Q: What does r2SCAN give for RuRhZnSb (F-43m, no. 216)?
A: The Ru 4d electron count per atom (filled states) is 7.8, the centre of gravity of the occupied Ru 4d states with respect to the Fermi energy is -2.71 eV, the Rh 4d electron count per atom (filled states) is 8.6, the centre of gravity of the occupied Rh 4d states with respect to the Fermi energy is -3.28 eV, the Zn 3d electron count per atom (filled states) is 10 and the centre of gravity of the occupied Zn 3d states with respect to the Fermi energy is -7.91 eV.

Q: What does r2SCAN give for Ca2AlVO6 (P21/c, no. 14)?
A: The electric field gradient V_zz at Ca is -1.78 ×10²¹ V/m², the EFG asymmetry (Ca) is 0.84, the modulus of the calcium nuclear quadrupole coupling e²Qq/h is 1.76 MHz, the highest-frequency Ca NQR line is 0.349 MHz, the electric field gradient V_zz at Al is 0.083 ×10²¹ V/m² and the EFG asymmetry (Al) is 0.79.

Task: estimate the r2SCAN result for ScCu4Ga2 (R-3m, no. 166).
Answer: real part ε_1 of the complex permittivity for 633 nm light -12 and Im(ε) at 633 nm 8.6

Task: estimate the r2SCAN result for BaCdIn2Cl6 (R-3).
Answer: r²SCAN bandgap excluding SOC 3.42 eV